Computed values

Within DFT (r2SCAN), an O atom (neighbours Zn at 1.93 Å (which has 3 O), Zn at 1.94 Å (4 O), Zn at 2.01 Å (4 O), In at 2.26 Å (6 O); 3.41 Å from the defect) at an O vacancy holding one H (charge -1; as H on metal; the missing O was bonded to 2 Ga and 1 Zn; nearest metals Ga at 1.8 Å, Ga at 1.9 Å, Zn at 2.4 Å, Zn at 3.1 Å and Zn at 3.3 Å) in a-InGaZnO4 at a low density of 5.24 g/cm³ (remark: not checked against measurements; a learned potential made the glass; metals trap two of the electrons, and in HSE06 such forms are almost never as stable as charge +1; without the cell's charged background, about 0.2 eV higher per unit of positive charge; with the core hole its sign may differ) is found to have an initial-state O 1s binding energy relative to the average for oxygen in the defect-free film of 0.29 eV and an O 1s binding energy shift in the initial-state approximation, relative to the same atom without the defect of 0.60 eV.

Within scalar-relativistic MP2, a two-atom system of uncharged Ca and W in free space (lowest electronic state found, relative to the separate atoms) (remark: not checked against measurements; lacks spin-orbit coupling, which matters here) is found to have an interaction energy at a separation of 1 Å of 138.2 eV, an interaction energy at a separation of 1.1 Å of 87.74 eV, an interaction energy at a separation of 1.2 Å of 56.73 eV, an interaction energy at a separation of 1.3 Å of 36.63 eV, an interaction energy at a separation of 1.4 Å of 23.11 eV and an interaction energy at a separation of 1.5 Å of 14.42 eV.

Within HSE06 on r2SCAN geometries, an O atom (neighbours Ga at 1.84 Å (which has 4 O), In at 2.07 Å (4 O), In at 2.26 Å (7 O); 2.46 Å from the defect) at an O vacancy (charge +1; the missing O was bonded to 1 In, 1 Ga and 1 Zn; nearest metals Zn at 1.8 Å, In at 1.9 Å, Ga at 2.4 Å, Zn at 3.0 Å and In at 3.3 Å) in a-InGaZnO (In:Ga:Zn = 2:1:2) (remark: a learned potential made the glass; this form is never the stable one in HSE06) is found to have an integrated s spin density within the atom's PAW sphere of 0.006 electrons and a p-orbital spin population in the atom's PAW sphere of 0.062 electrons.

Sn_Ga at the (11-20) prismatic stacking fault in gallium(III) nitride [P63mc] (with a shift of 1/2[1-101], charge +1) was studied in HSE06 on r2SCAN geometries (remark: not checked against measurements), where its ΔE_seg (site adjacent to the fault plane, nearest position, negative = segregation favored) equals -0.015 eV.

Within rev-vdW-DF2, cyclo[C(CH2CH3)CH2CH2CH2CHCH] adsorbed on Ru(10-11) (remark: this method missed its lab check) is found to have a ΔEf [CH4(g)/H2(g) reference] of 4.67 eV.

Within rev-vdW-DF2, the band of the N-H stretch of hydrogen-bonded NH2 bonded to two Si (the lower in wavenumber of 2 such; one mode per cell) at the reacting site before the step N-MoF5* + NH3 → N-MoF4(NH2)* + HF (earlier: MoF6 binds at N-H and loses F as HF; one surface proton had also moved) on β-phase Si3N4 (0001) surface with areal densities of 6.0 NH2/nm² and 6.0 NH/nm² (1.5 nm² cell) (remark: such values missed their lab check in r2SCAN+rVV10) is found to have a harmonic frequency of 2792 cm⁻¹.

Within r2SCAN on PBEsol geometries, randomly distributed Ge_Si substitutional defects in nickel monosilicide [Pnma] (6.2 per 100 lattice sites, or 12% of the Si sites) is found to have an electronic density of states at the Fermi energy, N(EF) of 0.26 states/(eV atom).

Within DLPNO-CCSD(T)/CBS//B3LYP-D4 plus ωB97M-V/SMD solvation, the aqueous-phase reaction between CH3C(O)OOH and GeH2(OH)(SiH3) forming CH3COOH and GeH(OH)2(SiH3) (undissociated molecules at 1 mol/L in pure water, no explicit solvent) (remark: checked against only a few measurements) is found to have a Gibbs free energy of reaction at 25 °C of -386.1 kJ mol⁻¹.

Within PBEsol ΔSCF on r2SCAN+rVV10 geometries, a C atom (bonded to O and 2 C) of intact adsorbed hexafluoroacetylacetone (enol) on amorphous HfO2 with 6.7 OH groups/nm² (coverage 0.84 per nm²) (remark: not checked against measurements; one small patch, and a learned potential made the glass; at best metastable, as a reacted form is lower; a bond of the surface opens) is found to have a C 1s core-level shift vs. gas-phase hexafluoroacetylacetone (reference C bonded to O and 2 C, 1.23, 1.43 and 1.54 Å from its non-H neighbours) of -2.59 eV.

Within r2SCAN+rVV10, polar o-HfO2 with 6.25% of the cations replaced by Ce ((001) film at +2% biaxial strain, one quasi-random Hf30Ce2O64 cell, uniform polarization reversal with the polar and spacer layers swapping roles) (remark: not checked against measurements; the path passes a structure below both polar states) is found to have a polarization switching barrier of 18.6 meV per formula unit.

Within ωB97M-V//ωB97X-D3(BJ), gaseous Mn(CO)5 (name: pentacarbonylmanganese) is found to have an energy of the optimised cation relative to the vertically ionised molecule of -0.40 eV and an E(anion, optimized) − E(anion, neutral geometry) of -0.48 eV.

CO on amorphous Si2N2O with 1.7 NH2/nm², 3.4 OH/nm² and 3.4 NH/nm² (coverage 0.85 per nm², intact) was studied in rev-vdW-DF2//r2SCAN+rVV10 (remark: not checked against measurements; one small patch, and a learned potential made the glass; the surface is metastable, as it has a lower form; at best metastable, as a reacted form is lower in r2SCAN+rVV10), where its adsorption energy E_ads (negative = exothermic) equals -0.20 eV.

gaseous Mn2(CO)10 (name: dimanganese decacarbonyl) was studied in ωB97X-D3(BJ), where its d(Mn–Mn) equals 2.831 Å and its shortest manganese–carbon distance equals 1.806 Å.

an isolated pair of neutral Ni and Br atoms (lowest electronic state found, relative to the separate atoms) was studied in scalar-relativistic MP2 (remark: not checked against measurements), where its interaction energy at a separation of 1.5 Å equals 5.780 eV, its interaction energy at a separation of 1.6 Å equals 1.887 eV, its interaction energy at a separation of 1.8 Å equals -2.151 eV and its interaction energy at a separation of 2 Å equals -3.436 eV.

Within r2SCAN-D4//ωB97X-D3(BJ), the gas-phase ion-pair formation e⁻ + SiMe3(iBu) → SiMe2(iBu)⁺ + CH3⁻ + e⁻ (remark: not checked against measurements) is found to have a minimum energy thermochemically required for the reaction at 0 K of 9.73 eV.

Within binary-encounter-Bethe (BEB) theory on Hartree-Fock orbitals with an ωB97M-V threshold, gaseous W(CO)4(OH2) (name: aquatetracarbonyltungsten) (remark: not checked against measurements; Hartree-Fock's electronic state may differ from DFT's) is found to have an electron collisional ionisation rate coefficient in a Maxwellian plasma with kT_e = 2 eV of 1.3e-15 m³/s, an electron collisional ionisation rate coefficient in a Maxwellian plasma with kT_e = 3 eV of 6.8e-15 m³/s, an electron collisional ionisation rate coefficient in a Maxwellian plasma with kT_e = 5 eV of 3.1e-14 m³/s and an electron collisional ionisation rate coefficient in a Maxwellian plasma with kT_e = 10 eV of 1.3e-13 m³/s.

Within LAK on r2SCAN geometries, a Zn atom (neighbours O at 1.93, 1.95, 2.01 and 2.17 Å; nearest metal In at 2.97 Å; 2.18 Å from the defect) at an O vacancy (charge +1; the missing O was bonded to 3 In and 1 Zn; nearest metals In at 2.1 Å, Zn at 2.2 Å, In at 2.3 Å, In at 2.5 Å and Ga at 3.3 Å) in amorphous In-Ga-Zn oxide (In:Ga:Zn = 2:1:1) (remark: a learned potential made the glass; it may ionize in a larger cell; this form is never the stable one in HSE06) is found to have an integrated s spin density within the atom's PAW sphere of 0.007 electrons, a p-orbital spin population in the atom's PAW sphere of 0.003 electrons and a nd↑ − nd↓ in the atom's PAW sphere of 0.004 electrons.

Within ωB97M-V/SMD//B3LYP-D4, HF attack in aqueous solution that breaks the Si–Si bond of Si(OH)2-Si on a (100)-type edge of a ten-atom silicon cage passivated with hydrogen (3 further explicit waters, etchant at 1 mol/L, associative path) (remark: this method missed its lab check; the vibrations don't confirm a saddle) is found to have an electronic energy of transition state 2, where the silicon–silicon bond breaks, relative to infinitely separated reactants of -5.5 kJ mol⁻¹.

Within LAK, Zr5Sn3Si [P63/mcm] (r2SCAN structure) is found to have a mean Fermi velocity vF of 3.97 ×10⁵ m/s.

Within BEEF-vdW on rescaled rev-vdW-DF2 geometries, substitutional Al at the Si site 0.6 Å below the Co/Si-terminated CoSi(100) surface (remark: the same calculation in rev-vdW-DF2 missed its lab check on pure metals) is found to have an energy of the impurity at this site relative to the same kind of site 4.4 Å deep (negative means more stable here) of 0.02 eV.

Within hybrid DFT (HSE06), B on Si's site next to B on Si's site in 3C-SiC [F-43m] (in its lowest form at each charge) (remark: not checked against measurements) is found to have a ΔE_form at ε_vol = -1.5% (hydrostatic), q = -1, EF at VBM of -230 meV, a ΔE_form at ε_vol = +1.5% (hydrostatic), q = -1, EF at VBM of 216 meV, a change in defect formation energy at +2% biaxial strain in the (001) plane, most favorable orientation, charge state -1, Fermi level at the VBM of 175 meV, an E_form(ε = -1%) − E_form(ε = 0), uniaxial σ ∥ [110], q = -1, EF = EV, lowest-energy orientation of -207 meV and an E_form(ε = +1%) − E_form(ε = 0), uniaxial σ ∥ [110], q = -1, EF = EV, lowest-energy orientation of 17 meV.

Within DFT (r2SCAN), an O atom (bonded to 1 Ga and 3 Zn; 2.97 Å from the defect) at an O vacancy holding two H (charge +2; as one H on metal and a hydroxyl; the missing O was bonded to 4 Zn; nearest metals Zn at 2.0 Å, Zn at 2.3 Å, Zn at 2.3 Å, Zn at 2.3 Å and Zn at 3.5 Å) in a-InGaZnO (In:Ga:Zn = 1:1:4) (remark: such values missed their lab check; a learned potential made the glass; the sign means little, as η is near 1) is found to have a ¹⁷O quadrupole coupling C_Q (eQV_zz/h) of 2.46 MHz and a quadrupole asymmetry parameter η of 0.95.

Within a collision-limit estimate on ωB97M-V//PBE0-D3(BJ), the gas-phase reaction MoF5(OH) → MoF5 + OH (remark: not checked against measurements) is found to have an upper limit of log10 k∞ (k∞ in s⁻¹) at 200 °C of -10.5, an upper limit of log10 k∞ (k∞ in s⁻¹) at 300 °C of -5.5 and an upper limit of log10 k∞ (k∞ in s⁻¹) at 400 °C of -2.0.

gaseous AlCpI2 (10 Pa in 100 Pa of N2) was studied in unimolecular rate theory on PBE0-D3(BJ) (remark: the same calculation in ωB97M-V missed its lab check on main-group rates), where its log k upper limit (base 10, k in s⁻¹) for total one-step unimolecular decomposition at 100 °C equals -24.4, its log k upper limit (base 10, k in s⁻¹) for total one-step unimolecular decomposition at 200 °C equals -15.1, its log k upper limit (base 10, k in s⁻¹) for total one-step unimolecular decomposition at 300 °C equals -9.1, its log k upper limit (base 10, k in s⁻¹) for total one-step unimolecular decomposition at 400 °C equals -4.8 and its lower bound on the temperature at which the total one-step unimolecular decomposition rate reaches 0.01 s⁻¹ equals 490 °C.

a single Cu adatom on Mo(100) was studied in DFT-PBEsol, where its minimum adatom–Mo distance at the TS of the lowest-barrier hop equals 2.49 Å, its height above the topmost atom of the clean surface at the saddle point of the lowest-barrier hop equals 1.75 Å, its net atomic charge from Bader analysis at the saddle of the easiest hop equals -0.28 e and its size of the adatom's Hirshfeld spin moment at the activated state of the easiest hop equals 0.00 μ_B.

Within RPBE, silver replacing silicon at a (112)[1-10] symmetrical tilt boundary in C11b MoSi2 (1.22 solute atoms per nm²) (remark: not checked against measurements) is found to have a segregation energy at the most favourable site relative to the corresponding bulk MoSi2 site, negative if bound of -0.87 eV.

Within ωB97M-V//ωB97X-D3(BJ), the gas-phase dissociation Ir(EtCp)(C2H4)2⁺ → Ir(EtCp)(C2H4) + C2H4⁺ (remark: not checked against measurements) is found to have a ΔE_diss(0 K) of 5.48 eV.

Within r2SCAN on r2SCAN+rVV10 geometries, a C atom (bonded to 3 H and C; one of 4 alike) of intact adsorbed Hf(OEt)4 on α-cristobalite SiO2(101) with 4.9 single silanols per nm² (coverage 0.61 per nm²) (remark: at best metastable, as a reacted form is lower) is found to have a Bader effective charge of carbon in the ground state of -0.05 e, an atoms-in-molecules (AIM) charge on C with the core vacancy present and its charge counted of -1.10 e, an increase in the adsorbate's Bader electron population with the core hole (an overestimate of the charge transfer) of 0.05 and a spread of initial-state C 1s binding-energy shifts over like sites (maximum minus minimum) of 0.18 eV.

aluminum nitride [P63mc] (wurtzite structure, in uniaxial strain normal to (11-20), lateral lattice held) was studied in DFT (r2SCAN), where its length of the most stretched Al–N bond at 0% tensile strain equals 1.887 Å, its length of the most stretched Al–N bond at 1.2% tensile strain equals 1.897 Å, its length of the most stretched Al–N bond at 3% tensile strain equals 1.913 Å, its length of the most stretched Al–N bond at 6% tensile strain equals 1.942 Å, its length of the most stretched Al–N bond at 9% tensile strain equals 1.973 Å and its length of the most stretched Al–N bond at 12% tensile strain equals 2.008 Å.

BCl2⁻ formation by electron attachment to gas-phase BFCl2 with loss of a neutral fluorine atom was studied in ωB97M-V//ωB97X-D3(BJ) (remark: not checked against measurements), where its minimum energy thermochemically required for the reaction at 0 K equals 5.74 eV.

the surface reaction Al(CH3)F_ads → Al(CH3)_ads + F_ads on IrAl(110), Al/Ir termination was studied in optB88-vdW//rev-vdW-DF2 (remark: this method puts whole depositions too far uphill), where its ΔEr (each adsorbed species calculated separately) equals 0.82 eV.

melonite (nickel ditelluride) (r2SCAN structure) was studied in DFT (r2SCAN) (remark: without dispersion, so weakly bound layers or chains may lie too far apart), where its G/A (ballistic) across (0001) equals 0.500 ×10¹⁵ S/m², its G/A (ballistic) across (10-10) equals 0.497 ×10¹⁵ S/m², its G/A (ballistic) across (11-20) equals 0.508 ×10¹⁵ S/m² and its G/A (ballistic) across (10-11) equals 0.490 ×10¹⁵ S/m².